Simulation summary

zinc blende AsGa [F-43m], complex formed by a Si dopant on a Ga site and a Ga-site vacancy (Si_Ga–V_Ga), charge -1, spin 1/2, about C1 symmetry, nucleus: As with 4 Ga at 2.45 to 2.47 Å, 4.09 Å from the atom with the most spin; hybrid DFT (HSE06) (remark: the isotropic part lacks core polarization; in a test radical the isotropic part was over 25% off the all-electron value); smallest-magnitude principal value of the ⁷⁵As hyperfine tensor: 4.26 MHz; intermediate-magnitude principal value of the ⁷⁵As hyperfine tensor: 4.85 MHz; arsenic-75 hyperfine tensor eigenvalue with the largest absolute value: 47.7 MHz
polar orthorhombic (Pca21) HfO2 with La on 6.25% of the cation sites and H on 3.12% of the anion sites, fully relaxed Hf30La2O62H2 supercell, one special quasi-random structure; DFT-PBEsol (remark: not checked against measurements); bulk modulus (Voigt–Reuss–Hill average): 206 GPa; G_H: 104 GPa
corundum (Al2O3), complex formed by a Si dopant on an Al site and a Zn dopant on an Al site (Si_Al–Zn_Al), most stable geometry for each charge state; hybrid DFT (HSE06) (remark: its two charges lie on unlike sites or axes; not checked against measurements); ε(0/+) − E_v: 0.56 eV; pressure coefficient of the (+1/0) charge transition level with respect to the valence band edge: 2 meV/GPa; pressure coefficient of the (+1/0) transition level relative to the conduction band, as depth below the CBM: 50 meV/GPa
amorphous Ga-Zn oxide (Ga:Zn = 1:1), O atom (bonded to 2 Ga and 2 Zn; 3.12 Å from the defect) at interstitial H (charge -1; as H on metal; nearest metals Zn at 1.6 Å, Zn at 2.2 Å, Zn at 2.4 Å, Zn at 2.8 Å and Ga at 2.8 Å); LAK on r²SCAN geometries (remark: such values missed their lab check; a learned potential made the glass; usually not the lowest form at this charge; includes a lasting rearrangement of the glass); oxygen-17 quadrupolar coupling C_Q: -3.36 MHz
gallium zinc oxide (amorphous, 5 Ga per 1 Zn), Ga atom (bonded to 4 O; 3.44 Å from the defect) at interstitial H (charge -1; as a hydroxyl; nearest metals Ga at 2.4 Å, Ga at 2.6 Å, Zn at 2.7 Å, Ga at 3.0 Å and Ga at 3.2 Å); HSE06 on r²SCAN geometries (remark: such values missed their lab check; a learned potential made the glass; metals trap two of the electrons; includes a lasting rearrangement of the glass); ⁷¹Ga NMR quadrupolar coupling parameter C_Q: -18.9 MHz
hexagonal Os [P6_3/mmc], Y substituting for Os at the I2 intrinsic stacking fault on (0001); RPBE on r²SCAN geometries (remark: not checked against measurements); segregation energy at the site closest to the fault plane (negative = bound): -1.131 eV
a free-standing (100) film of 6 cation layers cut from β (C2/m) Ga2O3, indexed on a 12.2 × 3.0 × 5.8 Å cell, 2×1 cell, bare, doped with 2 Mg for Ga and 1 O vacancy per 35 Å² cell, dopants in the second cation layer; r²SCAN on r²SCAN+rVV10 geometries (remark: the same calculation in r2SCAN+rVV10 missed its lab check); E_seg (vs. film center, < 0 favorable): -0.113 eV per Mg
monoclinic HfO2 [P2_1/c], Ba dopant on a Hf site (Ba_Hf), charge -1, spin 1/2, about C1 symmetry, nucleus: O with 3 Hf at 2.05 to 2.12 Å, 2.66 Å from the atom with the most spin; r²SCAN on HSE06 geometries (remark: this charge is never the stable one); ¹⁷O C_Q: -0.56 MHz; Voronoi spin population of the atom: 0.029 electrons
pristine GaSb(110) surface, etch step (*Br)(*SbH)GaBr2 → the surface without it + GaBr3(g) (GaBr3 leaving; once the site has reacted with 3 HBr), A = 1.58 nm² per surface cell; HSE06-D3(BJ)//r²SCAN+rVV10 (remark: not checked against measurements; no saddle was found); E_act: 1.80 eV
aqueous species Cd(C2H7NO)(OH)(H2O)4⁺, octahedral, singlet, ligand bound by 1 amine N, protonated at alcohol O; ligand, in any protonation state: ethanolamine; B3LYP-D4/C-PCM with no outer waters; O–H bond length of the H with the most positive partial charge: 0.971 angstrom; zero-point vibrational energy (ZPVE): 547.9 kJ/mol; CN_Cd: 6
gas-phase reaction Ti(OMe)3(SMe) → Ti(OMe)3 + SMe; ωB97M-V//PBE0-D3(BJ) (remark: not checked against measurements); reaction free energy at 700 K and 1 bar: 138 kJ/mol
short-circuited Ru(0001)/Hf0.5Zr0.5O2(111)/Ru(0001) capacitor with a polar Pca2_1 film, 6 cation planes thick, ordered alloy, hcp Ru strained to fit the film, abrupt single-domain model, polarization counted from cubic fluorite, with Sc in place of all the outermost cations and 1/2 O removed for each outermost cation at its top interface, polarized away from the top interface; r²SCAN+rVV10 (remark: not checked against measurements); bulk-normalized out-of-plane polarization at the film's midplane: 93 %
clean Ru(0001) surface, band of the C-C stretch of CH bonded to two C and Ru (mixed with the bend of CH bonded to two C and two Ru; the 2nd highest in wavenumber of 4 such; one mode per cell) at the reacting site after the step RuCp2 → C10H9Ru* + H* (RuCp2 dissociates at a C-H bond of a ring), A_cell = 1.0 nm²; DFT-PBEsol (remark: such values missed their lab check in r2SCAN+rVV10; the product may have lower forms); ν̃_harm: 1267 cm-1
gaseous In2(C8H15N2)2(Et)4 (C8H15N2 has SMILES CCC(C)N=C1CCC[N-]1), from the crystal with space group P21/c, 2 formula units per primitive cell, hypothetical packing copied from the Al analogue; rev-vdW-DF2; total dipole moment μ_tot: 0.27 D; mean In–N bond distance: 2.243 angstrom; mean In–C bond distance: 2.205 angstrom
Co_Ru defect at the Σ9 (221)[1-10] symmetric tilt GB in CsCl-type RuAl, areal solute density 3.75 atoms/nm²; DFT (r2SCAN); shortest Co–Al interatomic distance: 2.55 angstrom; shortest Co–Ru interatomic distance: 2.79 angstrom; Bader charge on the cobalt solute: -0.41 e; solute-induced expansion normal to the boundary (relative to the clean boundary): 0.01 angstrom
4H-CSi, complex formed by a P dopant on a C site and a vanadium dopant on a Si site, 4H polytype, charge +2, on the C site with 4 Si at 1.89 Å and the Si site with 4 C at 1.88 to 1.89 Å, atom: C with 3 Si at 1.89 to 1.92 Å and 1 V at 1.90 Å, 1.9 Å from the defect; PBEsol ΔSCF on r²SCAN geometries (remark: such values missed their lab check); C 1s binding energy shift with respect to the corresponding site in the pristine bulk: 0.73 eV; ΔE_B(C 1s) relative to the perfect-crystal C site average: 0.71 eV
[WO(C7H4O3)(OH)2(H2O)] dissolved in water, distorted octahedral, singlet, ligand bound by 1 carboxyl O and 1 phenolic O; ligand, in any protonation state: salicylate; B3LYP-D4/C-PCM with no outer waters; highest vibrational wavenumber in the harmonic approximation: 3816 cm-1
single Ag atom adsorbed on the Al(111) surface at a biaxial tensile strain of 3%; transition-state theory on r²SCAN+rVV10 (remark: not checked against measurements; the prefactor is assumed, and may be tenfold off); exchange rate per path with a surface atom at 25 °C: 2900 s⁻¹; exchange rate per path with a surface atom at 100 °C: 160000 s⁻¹; exchange rate per path with a surface atom at 250 °C: 1.6e+07 s⁻¹; exchange rate per path with a surface atom at 400 °C: 2.1e+08 s⁻¹
Ga-doped layered hexagonal ZnO with charge-compensating cation vacancies (Ga on 8.33%, vacancies on 4.17% of cation sites), layers held flat, fully relaxed Zn42Ga4O48 supercell, one special quasi-random structure; HSE06 on r²SCAN+rVV10 geometries (remark: this method missed its lab check); calculated band gap (counting any defect levels): 2.65 eV
hexagonal La2O3 [P-3m1], Hf on La's site next to interstitial H, charge -1, spin 1/2, about Cs symmetry, nucleus: La with 7 O at 2.39 to 2.93 Å, with the most spin, mean of 2 alike; DD-PBE0 on HSE06 geometries (remark: hardly checked against measurements for such a metal; a lower, rearranged state exists; the cell is far too small for this state; the orbital term is left out, and may be large; the isotropic part lacks core polarization); isotropic part of the ¹³⁹La hyperfine tensor: 17.8 MHz; anisotropic HF constant b of ¹³⁹La (defined by A∥ = a + 2b): 8.79 MHz
the second transition state in the aqueous cleavage of the Si-N bond of Si(OSiH3)2(NH2)-NHSiH3 (a cluster model of silicon oxynitride) by H2PO4⁻, 3 further explicit waters, etchant at 1 mol/L, associative path; at this point: H transfer; ωB97M-V/SMD//B3LYP-D4; Si(central)–N(leaving) Wiberg index: 0.55; IAO charge on the central Si atom: 1.83 e; IAO charge q(N) of the leaving atom: -1.08 e
clean rutile SnO2(110), ordered monolayer of the thiol C6H5F9S (R-SH → RS* + H*, R = 1H,1H,2H,2H-perfluorohexyl, H* on a surface anion), Γ = 3.11 molecules nm⁻², 2/cell; rev-vdW-DF2 (remark: sensitive to the slab's thickness); number of gauche defects in the tails: 0 per cell; average number of bonds formed with the substrate: 1 per molecule; mean d(S_mol–Sn_surf): 2.51 angstrom
(NH2 + H)/Si(100)-(2×1) with one pair on every dimer and all pairs oriented alike along the row, loss peak (mostly the symmetric N-H stretch of NH2 bonded to Si) in the infrared difference spectrum (after less before, reacting groups only, field normal to the surface, 20 cm-1 line width) of the step N-H* + Hf(NEtMe)4 → N-Hf(NEtMe)3* + HNEtMe, A_cell = 1.2 nm²; r²SCAN+rVV10 (remark: the product may have lower forms); ν̃_harm: 3479 cm-1
cubic NiSi2 (nickel silicide) [Fm-3m], aluminum atoms randomly occupying silicon lattice sites, c = 2.9/100 per lattice site, or 4% relative to Si sites only, static ions, directional average; r²SCAN + Kubo-Greenwood on PBEsol geometries (remark: the extrapolation to zero broadening is over 20% unsure; may be somewhat high, as the method gives the perfect crystal a resistivity too); electrical resistivity in the T → 0 limit: 5.6 μΩ·cm; specific residual resistivity of the defects ρ_0/c: 1.9 μΩ cm per % of sites
indium gallium oxide (amorphous, 1 In per 5 Ga), Ga atom (bonded to 6 O at 1.88 to 2.24 Å), non-defective cell, melt-quench realization 8; HSE06 on r²SCAN geometries (remark: such values missed their lab check; a learned potential made the glass); ⁷¹Ga NMR quadrupolar coupling parameter C_Q: -23.6 MHz
β-Ga2O3, complex formed by a Fe dopant on a Ga site and a Zn dopant on a Ga site (Fe_Ga–Zn_Ga), charge 0, spin 2, on the Ga site with 4 O at a mean 1.84 Å and the Ga site with 6 O at a mean 2.00 Å, about C1 symmetry, nucleus: O with 1 Fe at 1.75 Å, 1 Zn at 2.03 Å and 1 Ga at 2.05 Å, 1.75 Å from the atom with the most spin; r²SCAN on HSE06 geometries; ¹⁷O C_Q: -5.61 MHz; Voronoi spin population of the atom: 0.134 electrons
ZrSi2 [Cmcm], randomly placed C atoms on Si sites, 5.9 per 100 lattice sites, or 9% of the Si sites; LDA on PBEsol geometries; Fermi-level DOS per atom: 0.25 states/(eV atom)
cubic CaO (calcium oxide) [Fm-3m], fully relaxed (111)[11-2] shear deformation; DFT (r2SCAN) (remark: past the first instability in r2SCAN); volume strain ε_V under 21% applied shear strain: 4.5 %; volume strain ε_V under 24.5% applied shear strain: 6.1 %; volume strain ε_V under 28% applied shear strain: 7.9 %; volume strain ε_V under 31.5% applied shear strain: 10.1 %; volume strain ε_V under 35% applied shear strain: 12.3 %; volume strain ε_V under 38.5% applied shear strain: 14.8 %
atomic I adsorbed on Ir(111) precovered with 11.6 F per nm², 1.03 nm² cell; rev-vdW-DF2; q_Bader(ads): 0.40 e; adsorbate-induced work function change: -0.72 eV; maximum harmonic vibrational wavenumber of the adsorbate: 151 cm-1
Si dangling bond back-bonded to two C and one O near the SiO2/3C-SiC(001) interface, 0.8 Å into the 3C-SiC from interface 1, total charge 0, reaction: Si• + HF → Si-F + H; HISS + transition-state theory with a kT/h prefactor (remark: one path at one site in one model; the released atom ends up bonded, not free; not checked against measurements); log₁₀ of the forward reaction rate (s⁻¹) including zero-point energy at 125 °C: -6.3; log₁₀ of the forward reaction rate (s⁻¹) including zero-point energy at 400 °C: 1.8
Si4O5N2 layer on the (001) surface of silicon, interstitial H (charge +1; 0.1 Å into the Si from the interface; nearest its centre are H at 0.0 Å, Si at 1.5 Å and O at 2.3 Å) in a stack; PBEsol on HSE06 geometries (remark: atoms' shifts narrowly missed their lab check; one small model of the interface; includes a wider rearrangement of the stack; atoms move off their sites); defect-induced initial-state O 1s core-level shift for one atom 2.9 Å from the defect center: 0.66 eV; defect-induced initial-state Si 2p core-level shift for one atom 3.0 Å from the defect center: 1.02 eV; defect-induced Si 2p core-level binding energy shift (initial-state approximation, single atom at 3.2 Å from the defect centre, 3rd highest in value of 3 groups there): 0.00 eV; initial-state contribution to the defect-induced Si 2p binding-energy shift ΔE_B of an individual atom 3.2 Å from the defect center (algebraically 2nd highest of 3 distinct shifts at that distance): 0.25 eV; defect-induced Si 2p BE shift without final-state effects (one atom 3.2 Å from the defect center, maximum signed value of the 3 site types there): 0.33 eV; defect-induced initial-state Si 2p core-level shift for one atom 3.3 Å from the defect center: 0.26 eV
gaseous NiF(iPr-amd), name: (N,N'-diisopropylacetamidinato)fluoronickel; G0W0@ωB97X-D3(BJ)//ωB97X-D3(BJ) (remark: not checked against measurements); ionization energy of occupied level 37, counted from the highest, degenerate levels grouped: 16.6 eV; ionization energy of occupied level 38, counted from the highest, degenerate levels grouped: 17.0 eV; ionization energy of occupied level 39, counted from the highest, degenerate levels grouped: 17.1 eV; ionization energy of occupied level 40, counted from the highest, degenerate levels grouped: 17.7 eV; ionization energy of occupied level 41, counted from the highest, degenerate levels grouped: 19.0 eV; ionization energy of occupied level 42, counted from the highest, degenerate levels grouped: 20.4 eV